Compound; Case; Method; Remark; Result
clean Ru(0001) surface; "reaction TiBr4 → TiBr3* + Br* at a full inhibitor layer of aniline (bound by aniline → C6H6N* + ½ H2; 1.9 per nm²), 1.57 nm² of surface per supercell"; optB88-vdW//r²SCAN+rVV10; "not checked against measurements; from a constrained structure, not a true saddle"; "E_TS − E(separated reactants) -3.29 eV; ΔE_TS = E_TS(with inhibitor) − E_TS(without inhibitor), best site on each surface 0.30 eV"
Si0.5Ge0.5(100)(2×1) at 1 ML H coverage (one H on each dimer atom); reaction Ge-H* + MoCl5 → Ge-MoCl4* + HCl, 1.22 nm² surface unit cell, gas-phase pressure of 10 Pa; transition-state theory on rev-vdW-DF2//r²SCAN+rVV10; "this method missed its lab check on sticking probabilities; one random arrangement of the alloy"; "Arrhenius activation energy for reaction from the adsorbed state (250 °C) 0.50 eV; log10 of the forward rate constant from the adsorbed state (s⁻¹) at 250 °C 7.6; common logarithm of the rate coefficient for the reverse process (per second) at 250 °C 9.2; log10 of the reactive uptake coefficient at 250 °C -2.3"
clean Cu(111) surface; "H2O adsorbed on a full inhibitor layer of isopropanol (bound by iPrOH → C3H7O* + ½ H2; 3.4 per nm²), 1.48 nm² of surface per supercell"; r²SCAN+rVV10; this method missed its lab check on layers' densities and losses; molecular ΔE_ads (negative for binding) -0.39 eV
wurtzite-structure (B4) CoO(0001) with 5.7 bridging OH per nm², standing in for the native oxide of cobalt; "reaction Ru(tmm)(CO)3 → C7H5O3Ru* + H* (by C-H scission, and then H2O leaves to the gas; Ru(tmm)(CO)3 = tricarbonyl(trimethylenemethane)ruthenium) at a full inhibitor layer of ethanol (bound by EtOH + OH* → C2H5O* + H2O; 5.7 per nm²), less one molecule per cell,, 1.40 nm² surface unit cell, gas-phase pressure of 10 Pa"; transition-state theory on r²SCAN+rVV10; "not checked against measurements; from a constrained structure, not a true saddle; the inhibitors move aside, over an unknown barrier; with estimated vibrations"; "Arrhenius activation energy for reaction from the adsorbed state (250 °C) 2.01 eV; log10(ν / s⁻¹) of the reaction out of the adsorbed state at 250 °C 12.9; log10 of the forward rate constant from the adsorbed state (s⁻¹) at 250 °C -6.5; log10 of the reactive uptake coefficient at 250 °C -21.1"
F-terminated amorphous HfO2 (6.7 F nm⁻²); "HfCl4 adsorbed on a full inhibitor layer of aniline (bound by aniline → aniline*; 3.3 per nm²), less one molecule per cell,, 1.19 nm² of surface per supercell"; HSE06-D3(BJ)//r²SCAN+rVV10; "not checked against measurements; includes a rearrangement of the surface; it binds more strongly between the inhibitors; one patch of a glass that a learned potential made; the slab has a lower form"; molecular ΔE_ads (negative for binding) -1.66 eV
TiN(111) ending in a complete oxygen layer at the would-be nitrogen sites, with every third O atom bonded to H; "reaction Ru(PhEt)(Et-chd) → Ru(PhEt)* + Et-chd (with further changes of bonds; Ru(PhEt)(Et-chd) = (1-ethyl-1,4-cyclohexadiene)(ethylbenzene)ruthenium), 0.93 nm² surface unit cell, gas-phase pressure of 10 Pa"; transition-state theory on rev-vdW-DF2//r²SCAN+rVV10; "this method missed its lab check on sticking probabilities; crowded by its periodic images; from a constrained structure, not a true saddle; other bonds change too; with estimated vibrations"; "base-10 logarithm of the per-site net rate in s⁻¹ at 150 °C, assuming no competing reactions -7.1; base-10 logarithm of the per-site net rate in s⁻¹ at 250 °C, assuming no competing reactions -6.6; base-10 logarithm of the per-site net rate in s⁻¹ at 350 °C, assuming no competing reactions -6.2; base-10 logarithm of the per-site net rate in s⁻¹ at 450 °C, assuming no competing reactions -5.8"
a-Si3N4 with 4.3 NH2/nm² and 4.3 NH/nm²; reaction N-H* + Cu(dmap)2 → N-Cu(dmap)* + Hdmap (Cu(dmap)2 = bis(1-dimethylamino-2-propoxo)copper), 2.33 nm² of surface per supercell; HSE06-D3(BJ)//r²SCAN+rVV10; "not checked against measurements; its edge-sharing tetrahedra may be unusually reactive; one patch of a glass that a learned potential made; the slab has a lower form"; "final-state energy with products adsorbed, relative to reactants at infinite separation -1.04 eV; reaction energy to the fully separated products, referenced to the separated reactants -0.08 eV; energy of desorption of the volatile product 0.96 eV"
SiO2(101) (α-cristobalite, 4.9 single SiOH/nm²); "reaction O-H* + MoCl5 → O-MoCl4* + HCl at a full inhibitor layer of (dimethylamino)trimethylsilane (bound by SiMe3(NMe2) + H* → SiC3H9* + C2H7N; 2.5 per nm²), less one molecule per cell,, 1.63 nm² of surface per supercell"; r²SCAN+rVV10; "not checked against measurements; an unconfirmed saddle"; "E_TS − E(separated reactants) -0.24 eV; activation barrier from the adsorbed state 0.54 eV; ΔE_TS = E_TS(with inhibitor) − E_TS(without inhibitor), best site on each surface 0.75 eV"